* otherwise H-covered Si(110), band of the rock of CH3 bonded to Si (2 modes per cell) at the reacting site after the step SiH3CH3(g) → SiH3* + CH3* (at two bonded surface atoms (bare Si and bare Si)), 1.3 nm² cell: GGA-PBEsol (remark: not checked against measurements; the product may have lower forms) infrared intensity (per cell, field normal to the surface) 0.2 km/mol
* bare Ru(0001), band of the symmetric C-H stretch of CH3 bonded to Pt (3 modes per cell) at the reacting site after the step Pt(MeCp)Me3 → C9H15Pt* + H* (Pt(MeCp)Me3 dissociates at a C-H bond of the ring's methyl), 1.0 nm² cell: GGA-PBEsol (remark: not checked against measurements; the product may have lower forms) infrared intensity (per cell, field normal to the surface) 22 km/mol
* hydroxylated (101) face of α-cristobalite SiO2 with 4.9 OH nm⁻² present as single silanols, band of the Si-O stretch of O bonded to Ga and Si (mixed with the Ga-O stretch of O bonded to Ga and Si; one mode per cell) at the reacting site before the step Ga-O-H* + HfCl4 → Ga-O-HfCl3* + HCl (earlier: GaMe3 binds at O-H and loses Me as CH4, then H2O replaces the grafted group's Me with OH, releasing CH4 (twice)), slab model with a cell area of 1.6 nm²: GGA-PBEsol (remark: not checked against measurements; another conformer than in r2SCAN+rVV10; rough, from few k-points) infrared intensity (per cell, summed over both in-plane directions) 190 km/mol
* uncovered InAs(110), band of the symmetric C-H stretch of CH3 bonded to Si (3 modes per cell) at the reacting site after the step SiMe3(NMe2) → SiMe3* + NMe2*, slab model with a cell area of 1.6 nm²: GGA-PBEsol (remark: not checked against measurements; the product may have lower forms; rough, from few k-points) infrared intensity (per cell, summed over both in-plane directions) 56 km/mol
* Al(111) (clean), band of the C-C stretch of CH bonded to two C (mixed with the bend of CH bonded to Al and two C; bend of CH bonded to two C and Ru; the 4th highest in wavenumber of 4 such; one mode per cell) at the reacting site after the step RuCp2 → Ru(C5H5)* + C5H5*, slab model with a cell area of 1.1 nm²: r²SCAN+rVV10 (remark: not checked against measurements; the product may have lower forms) infrared intensity (per cell, field normal to the surface) 0.0 km/mol
* GaN(10-10), with one NH2 on each top Ga and one H on each top N, band of the antisymmetric N-H stretch of weakly hydrogen-bonded NH2 bonded to Ga (one mode per cell) at the reacting site after the step N-H* + HfCl4 → N-HfCl3* + HCl, 1.0 nm² cell: rev-vdW-DF2 (remark: not checked against measurements; the product may have lower forms) infrared intensity (per cell, field normal to the surface) 0.0 km/mol
* Ag(111) (clean), band of the rock of CH3 bonded to N (mixed with the antisymmetric N-C stretch of CH3 bonded to N; the 3rd highest in wavenumber of 3 such; one mode per cell) at the reacting site after the step SiMe3(NMe2) → SiMe3* + NMe2*, slab model with a cell area of 1.2 nm²: GGA-PBEsol (remark: not checked against measurements; the product may have lower forms) infrared intensity (per cell, field normal to the surface) 0.0 km/mol
* hydroxylated cubic bixbyite Y2O3(111) at a bridging OH coverage of 3.1 per nm², band of the symmetric Si-C stretch of CH3 bonded to Si (one mode per cell) at the reacting site after the step O-H* + SiMe3(NMe2) → O-SiMe3* + HNMe2, slab model with a cell area of 1.9 nm²: rev-vdW-DF2 (remark: not checked against measurements; the product may have lower forms) infrared intensity (per cell, field normal to the surface) 0.2 km/mol
* hydroxylated monoclinic HfO2(-111), with 2.3 terminal OH and 2.3 bridging OH per nm², band of the bend of OH bonded to Al and Hf (the higher in wavenumber of 2 such; one mode per cell) at the reacting site after the step O-H* + AlMe3 → O-AlMe2* + CH4, 1.3 nm² cell: rev-vdW-DF2 (remark: not checked against measurements; the product may have lower forms) infrared intensity (per cell, field normal to the surface) 72 km/mol
* β-Si3N4(0001) with 6.0 NH2/nm² and 6.0 NH/nm², band of the skeletal bend at Si bonded to C, N and two O (mixed with the skeletal bend at CH bonded to two C; the 3rd highest in wavenumber of 3 such; one mode per cell) at the reacting site after the step N-H* + SiPh(OMe)3 → N-SiPh(OMe)2* + MeOH, slab model with a cell area of 1.5 nm²: GGA-PBEsol (remark: not checked against measurements; the product may have lower forms; less sure, as it couples to atoms that were held) infrared intensity (per cell, field normal to the surface) 14 km/mol
* amorphous InGaZnO4 with 6.9 OH/nm², band of the antisymmetric Zn-O stretch of O bonded to two Zn and Zr (one mode per cell) at the reacting site before the step O-ZrCl3* + H2O → O-ZrCl2(OH)* + HCl (earlier: ZrCl4 binds at O-H and loses Cl as HCl), slab model with a cell area of 1.2 nm²: r²SCAN+rVV10 (remark: not checked against measurements; one small patch, and a learned potential made the glass; other bonds also changed, which the equation doesn't show; less sure, as it couples to atoms that were held) infrared intensity (per cell, field normal to the surface) 0.2 km/mol
* Rh(111) (clean), band of the bend of CH bonded to two C and Rh (mixed with the in-plane vibration of H bonded to three Rh; the 6th highest in wavenumber of 6 such; 5 modes per cell) at the reacting site before the step C5H5* + H* → CpH (earlier: CpH dissociates at a bond to H), slab model with a cell area of 1.0 nm²: GGA-PBEsol (remark: not checked against measurements) infrared intensity (per cell, field normal to the surface) 21 km/mol